DFT results

Compound; Symmetry; Functional; Average electron effective mass [m₀]
La₂PrNdO₄Se₃; Amm2; r²SCAN; 0.30